First-principles data

ZnO (P6_3mc), wurtzite-type, constant isotropic external pressure p = 8 GPa by DFT (r2SCAN) => unit cell dimension a 3.189 angstrom, cell length c 5.132 angstrom
amorphous mixed oxide of indium, gallium and zinc in the atomic proportions 1:2:1, O atom (bonded to 4 In at 2.10 to 2.23 Å), pristine structure from quench run 5 by DFT (r2SCAN) (remark: such values missed their lab check; a learned potential made the glass) => C_Q(¹⁷O) -2.35 MHz, electric-field-gradient (EFG) asymmetry η 0.49
theta-TaN(0001) terminated by Ta, ordered monolayer of the thiol C8H18S (R-SH → RS* + ½ H2, R = octyl), surface density 5.38 molecules per nm², 2 in each cell by optB88-vdW on rev-vdW-DF2 geometries (remark: this kind of calculation missed its lab check; such changes were mostly too negative; noisy by about 0.05 eV) => work function change upon coating -2.41 eV
2H-MoS2 (P63/mmc) with O on 6.25% of the S sites (2.3×10²¹ cm⁻³), bulk layered crystal, periodic array of neutral dopants, at the undoped r2SCAN+rVV10 lattice, no spin-orbit coupling by r²SCAN on r²SCAN+rVV10 geometries (remark: not checked against measurements) => Ω_cell × rms electron–dopant matrix element M_kk′ for k and k′ 1.14 Å⁻¹ apart at 0.02 eV from the band edge 14 eV Å³
Y-doped m-HfO2 (P21/c, 12.5% cation substitution, charge-compensating vacancies at 3.12% of O sites, dopants sequentially filling neighboring cation planes normal to the polar-phase b axis), fully relaxed Hf28Y4O62 supercell by DFT (r2SCAN) => shortest pseudocubic lattice parameter 5.166 angstrom, intermediate axis length of the pseudocubic unit cell 5.207 angstrom, longest pseudocubic lattice constant 5.307 angstrom
α-quartz SiO2 (P3221), Al on Si's site next to As on Si's site, net spin 0 μB at charge 0 and 1 μB at charge -1 by r²SCAN + one-dimensional multiphonon theory with HSE06 coupling (remark: one charge is never the lowest (negative U); the carrier changes its orbital on the way; other routes probably dominate; such values missed their lab check badly, and real capture can be far faster) => hole capture cross-section σ_p at 300 K via direct multiphonon emission, defect charge q = -1 before capture 5.9e-20 cm²
the aqueous cleavage of the Ti-N bond of Ti(OH)3-NHTi(OH)3 (a cluster model of the oxidised surface of a nitride of Ti) by HF2⁻, 3 further explicit waters, etchant at 1 mol/L, a path on which the metal first binds the new group by ωB97M-V/C-PCM//B3LYP-D4 (remark: this method missed its lab check; the metal has fewer neighbors than in many solids, so may react far more easily than its film; the metal may hold too few waters; ωB97M-V's barriers on metals are below measured ones; forms with a further bridge, which can be much lower, were left out) => Gibbs free energy barrier at 25 °C (largest rise from the reactants or any preceding minimum) 17.9 kJ/mol, log10 of the Eyring rate constant per bond (s⁻¹) at 25 °C and 1 M etchant 9.7
c-Si, nearest-neighbor Se_Si–Ni_i pair, charge +1, spin 1/2, about Cs symmetry, nucleus: Ni with 5 Si at 2.31 to 2.41 Å and 1 Se at 2.43 Å, part of the defect, 4.6 Å from the atom with the most spin by hybrid DFT (HSE06) (remark: transition-metal guests' couplings missed their lab check; probably depends on the cell's size) => ⁶¹Ni principal hyperfine coupling constant of smallest magnitude -151 MHz, principal component of A(⁶¹Ni) with the second-largest absolute value -160 MHz, largest-magnitude principal value of the ⁶¹Ni hyperfine tensor -163 MHz, core-polarisation contribution to a_iso(⁶¹Ni) 1.21 MHz
adsorbate-free Al(111), W atom (in F4W; bonded to 4 F, and to Al of the surface) of the adsorbed product of the step WF5* → WF4* + F* (earlier: WF6 dissociates at its bond to F), at a coverage of 0.91/nm² by PBEsol ΔSCF on r²SCAN+rVV10 geometries (remark: its lab check passed, but had no case like this; not fully relaxed in its magnetic state; may be in another magnetic state; its calibration, in a metal, may not carry over; the product may have lower forms; less sure for a transition metal in a compound) => E_B(W 4f7/2) (E_F = 0, calibrated to one experimental line) 32.07 eV
ceria (CeO2) (Fm-3m), vacancy of O, net spin 0 μB at charge +2 and 1 μB at charge +1 by DD-r²SCAN (remark: such barriers missed their lab check, and real ones can be far lower) => classical hole-capture energy barrier from the crossing of the configuration-coordinate curves, initial charge +1 1.62 eV
excess Co atom in non-crystalline Si4O5N2, defect charge +1, ensemble average over cells by DFT (r2SCAN) (remark: not checked against measurements; a learned potential made the glass) => energy barrier to migrate 10 Å from the most stable site 1.70 eV
adsorbate-free Mo(110), surface Mo atom (bonded to 10 Mo, and to Br of the adsorbate; level with the adsorbate-free surface's top heavy atom; one of 4 alike) beside reacted TiBr4 (split into Br2Ti (on Mo) and 2 × Br (on Mo)), at a coverage of 0.89/nm² by r²SCAN ΔSCF on r²SCAN+rVV10 geometries (remark: its lab check passed, but had no case like this; other products may be lower) => E_B(Mo 3d5/2) (E_F = 0, calibrated to one experimental line) 227.72 eV, ΔE_B(Mo 3d5/2) relative to the substrate line -0.18 eV, ΔBE_initial(Mo 3d5/2) vs. substrate peak -0.06 eV, core-hole screening contribution to the Mo 3d5/2 BE shift relative to the substrate signal -0.12 eV
amorphous In-Ga oxide (In:Ga = 3:1), O atom (bonded to 1 In and 1 Ga; 2.71 Å from the defect) at interstitial H (charge +1; as a hydroxyl; nearest metals In at 2.5 Å, In at 2.7 Å, In at 2.9 Å, In at 3.0 Å and In at 3.1 Å) by DFT (r2SCAN) (remark: not checked against measurements; a learned potential made the glass; without the cell's charged background, about 0.2 eV higher per unit of positive charge; with the core hole its sign may differ) => initial-state O 1s core-level shift (CLS) from the mean O binding energy in the defect-free film -0.37 eV, initial-state contribution to the O 1s binding energy shift, referenced to the same atom with no defect present 0.12 eV
wurtzite AlN (P63mc), Cr on Al's site, charge +2, spin 1/2, about Cs symmetry, nucleus: Al with 4 N at 1.87 to 1.98 Å, 3.12 Å from the atom with the most spin by r²SCAN on HSE06 geometries (remark: the isotropic part lacks core polarization) => isotropic hyperfine parameter a for ²⁷Al 4.23 MHz, ²⁷Al dipolar hyperfine coupling b (A_∥ = a_iso + 2b) 0.53 MHz
O vacancy with added 2 F near the interface of amorphous SiO2 on amorphous InGaZnO4 (model 2), a-InGaZnO4 side of interface 1, d = 3.2 Å by hybrid DFT (HSE06) (remark: one site in one model; a nearby site is lower; a lower state of another sort isn't counted; a lower structure may be missing; includes a wider rearrangement of the stack; not checked against measurements) => E_B (bound if positive) relative to 2 separate interstitial F atoms at 7.0 Å in a-InGaZnO4, for E_F = E_VBM(a-InGaZnO4) 3.53 eV
clean rutile SnO2 (110) surface, ordered monolayer of the phosphonic acid C6H2F5O3P (R-PO(OH)2 → RPO3H* + H*, R = pentafluorophenyl, H* on a surface anion) by r²SCAN+rVV10 on rev-vdW-DF2 geometries (remark: this kind of calculation missed its lab check; sensitive to the slab's thickness; at one density or more, protons moved, so the layer isn't quite the equation's product) => energetically most favorable coverage on a per-molecule basis (out of 1.86, 2.33 and 3.11) 1.86 molecules/nm²